Within DFT (PBEsol), V7W6 [R-3m] is found to have a density of states N(E) averaged over approximately EF ± 0.4 eV of 0.867 states/eV per atom, a Voigt–Reuss–Hill shear modulus of 96.98 GPa, a Young's modulus E in the Hill approximation of 258.9 GPa, an elastic tensor component C11 of 393.9 GPa, an elastic tensor component C12 of 197.2 GPa and an elastic tensor component C13 of 187.8 GPa.
Within r2SCAN+rVV10, a neutral iridium antisite on the titanium site (site 2 of 2) in Ti2Ir2Co2ZnAl [#115] (periodic cell with 32 atoms) is found to have a density of states N(E) averaged over approximately EF ± 0.4 eV of 0.368 states/eV per atom, a spin polarization P close to the Fermi level of 29.05 %, a total magnetization of the cell of 8.182 μB and a maximum local spin moment of 1.416 μB.
A cadmium dopant on a gallium site in intermetallic NbCo2Ga [#225] (1 in every 8 substituted) was studied in r2SCAN+rVV10, where its density of states N(E) averaged over approximately EF ± 0.4 eV equals 0.324 states/eV per atom, its spin polarization P close to the Fermi level equals 61.97 %, its total magnetization of the cell equals 15 μB and its maximum local spin moment equals 1.124 μB.
Within DFT (PBEsol), Ru substituting for Fe in cubic perovskite SrFeO3 [Pm-3m] (1 in 7) (remark: doubtful: the cell isn't fully relaxed) is found to have a density of states N(E) averaged over approximately EF ± 0.4 eV of 0.367 states/eV per atom, a spin polarization P close to the Fermi level of -7.97 %, a total magnetization of the cell of 17.7 μB and a maximum local spin moment of 2.670 μB.
A chromium dopant on a manganese site in intermetallic TiVWMn [#216] (1 in every 8 substituted) was studied in AM05, where its density of states N(E) averaged over approximately EF ± 0.4 eV equals 1.139 states/eV per atom.
A neutral Ni vacancy in Pt3NiAl4 [P4/mmm] (32-atom cell) was studied in r2SCAN-L, where its density of states N(E) averaged over approximately EF ± 0.4 eV equals 0.381 states/eV per atom.
Within optB88-vdW, a cadmium dopant on a gold site in intermetallic YAu4 [#12] (1 in every 24 substituted) is found to have a density of states N(E) averaged over approximately EF ± 0.4 eV of 0.259 states/eV per atom.
A silver dopant on a gold site in intermetallic La2Au [#62] (1 in every 8 substituted) was studied in DFT (PBEsol), where its density of states N(E) averaged over approximately EF ± 0.4 eV equals 1.032 states/eV per atom.
intermetallic Sc2FePt [#225] was studied in DFT (PBEsol), where its density of states N(E) averaged over approximately EF ± 0.4 eV equals 0.500 states/eV per atom.
Within LAK, Zr3Re8Al [P3m1] is found to have a density of states N(E) averaged over approximately EF ± 0.4 eV of 0.658 states/eV per atom.
A neutral vacancy on the iridium sublattice in intermetallic BaIr2 [#212] (periodic cell with 24 atoms) was studied in DFT (PBEsol), where its density of states N(E) averaged over approximately EF ± 0.4 eV equals 0.722 states/eV per atom.
A niobium dopant on a tungsten site in Co2WSi2 (cobalt tungsten silicide) [#139] (1 in every 5 substituted) was studied in r2SCAN+rVV10+SOC (remark: doubtful: the average over energy may be far from the value at the Fermi level itself, and can even change the other way), where its density of states N(E) averaged over approximately EF ± 0.4 eV equals 0.590 states/eV per atom.
A scandium dopant on a copper site in Ba2CuO3 (barium copper oxide) [#71] (1 in every 5 substituted) was studied in r2SCAN+SOC (remark: doubtful: a missing or small moment may come from starting with too little spin, or none), where its density of states N(E) averaged over approximately EF ± 0.4 eV equals 0.163 states/eV per atom.
A nickel dopant on an iridium site in EuIrAl4Si2 (europium iridium aluminum silicide) [#123] (1 in every 4 substituted) was studied in DFT (r2SCAN), where its density of states N(E) averaged over approximately EF ± 0.4 eV equals 0.410 states/eV per atom, its spin polarization P close to the Fermi level equals 48.82 %, its total magnetization of the cell equals 27.51 μB and its maximum local spin moment equals 6.830 μB.
intermetallic YScZn6 [#123] was studied in r2SCAN+SOC, where its density of states N(E) averaged over approximately EF ± 0.4 eV equals 0.282 states/eV per atom.
N substituting for C (site 5 of 7) in V2Nb3Ta2C7 [R3m] (14.3% N) was studied in DFT (r2SCAN), where its density of states N(E) averaged over approximately EF ± 0.4 eV equals 0.444 states/eV per atom.
Cu substituting for Zn (3-fold site) in Ca3RhZn3 [P-1] (1 in 12) was studied in rev-vdW-DF2, where its density of states N(E) averaged over approximately EF ± 0.4 eV equals 0.604 states/eV per atom.
Within SOGGA11, Ti2NbSn [P42/mmc] is found to have a density of states N(E) averaged over approximately EF ± 0.4 eV of 1.404 states/eV per atom.
Within DFT (r2SCAN), As substituting for Se in NbSn3S7Se [P3m1] (1 in 4) is found to have a density of states N(E) averaged over approximately EF ± 0.4 eV of 0.179 states/eV per atom.
Y3Sn2Ge2 (yttrium tin germanide) [#63] was studied in DFT-LDA, where its density of states N(E) averaged over approximately EF ± 0.4 eV equals 0.388 states/eV per atom.
La2CoMnO6 [R-3] was studied in r2SCAN+rVV10, where its density of states N(E) averaged over approximately EF ± 0.4 eV equals 0.277 states/eV per atom, its spin polarization P close to the Fermi level equals -99.25 % and its maximum local spin moment equals 2.752 μB.
Nb5SiAs2 [C2/c] was studied in DFT (r2SCAN), where its density of states N(E) averaged over approximately EF ± 0.4 eV equals 0.518 states/eV per atom.
A barium dopant on a rubidium site in Rb2NiF5 (rubidium nickel fluoride) [#123] (1 in every 8 substituted) was studied in DFT (PBEsol) (remark: doubtful: the moment doesn't fit the electron count, so bands are partly filled on this k-mesh), where its density of states N(E) averaged over approximately EF ± 0.4 eV equals 0.297 states/eV per atom, its spin polarization P close to the Fermi level equals 47.67 %, its total magnetization of the cell equals 1.512 μB and its maximum local spin moment equals 0.305 μB.
Within rMS-RPBEl, a neutral Ti vacancy (site 2 of 5) in HfTi7C2N2 [Pmm2] (36-atom cell) is found to have a density of states N(E) averaged over approximately EF ± 0.4 eV of 0.628 states/eV per atom.
Within OFR2, a neutral vacancy on the oxygen sublattice (5-fold site) in Ca6VO8 (calcium vanadium oxide) [#139] (periodic cell with 30 atoms) (remark: doubtful: the average over energy may be far from the value at the Fermi level itself, and can even change the other way) is found to have a density of states N(E) averaged over approximately EF ± 0.4 eV of 0.174 states/eV per atom.
Within DFT (r2SCAN), P substituting for As in Pt5NiAs [Pmmm] (1 in 4) (remark: doubtful: the cells may be in different spin or electronic states, so their differences needn't come from the stated change) is found to have a density of states N(E) averaged over approximately EF ± 0.4 eV of 0.646 states/eV per atom and a maximum local spin moment of 1.324 μB.
A neutral Zr vacancy (site 2 of 2) in Hf3Zr2Se6Te4 [P3m1] (45-atom cell) was studied in rVV10, where its density of states N(E) averaged over approximately EF ± 0.4 eV equals 0.224 states/eV per atom.
A tungsten dopant on a titanium site (site 1 of 3) in NbTi5C6 (niobium titanium carbide) [#164] (1 in every 20 substituted) was studied in DFT (r2SCAN), where its density of states N(E) averaged over approximately EF ± 0.4 eV equals 0.239 states/eV per atom.
An arsenic dopant on a germanium site (4-fold site) in Ca2CuZn4Ge3 (calcium copper zinc germanide) [#21] (1 in every 9 substituted) was studied in vdW-DF3-opt1, where its density of states N(E) averaged over approximately EF ± 0.4 eV equals 0.263 states/eV per atom.
Ag substituting for In in TiAl3-type Pd3In [I4/mmm] (1 in 8) was studied in HISS, where its density of states N(E) averaged over approximately EF ± 0.4 eV equals 0.278 states/eV per atom.
Within BEEF-vdW, intermetallic Zn2Pt19Ag15 [#1] (closely spaced dopants) is found to have a density of states N(E) averaged over approximately EF ± 0.4 eV of 0.691 states/eV per atom.
intermetallic La8AgCu2 [#12] was studied in hybrid DFT (HSE06), where its density of states N(E) averaged over approximately EF ± 0.4 eV equals 0.827 states/eV per atom.